First-principles data

With LDA, we obtain for polar orthorhombic (Pca21) Hf₀.₅Zr₀.₅O₂ with Sr on 6.25% of the cation sites and compensating vacancies on 3.12% of the O sites (fully relaxed (zero stress), one Hf₁₅Zr₁₅Sr₂O₆₂ SQS realization, single ferroelectric domain, Voigt axes 1 ∥ long lattice vector and 3 ∥ P counted from fluorite) (remark: not checked against measurements) a piezoelectric constant e33 of -1.59 C/m², a piezoelectric constant e31 of -0.82 C/m², a piezoelectric constant e32 of -1.73 C/m², a piezoelectric constant e15 of -0.14 C/m² and a piezoelectric constant e24 of 0.60 C/m².
Calculations on the gas-phase dissociation ZnH(OMe)⁺ → ZnH⁺ + OCH3 with ωB97M-V//ωB97X-D3(BJ) (remark: not checked against measurements) yield a dissociation energy at 0 K of 2.16 eV.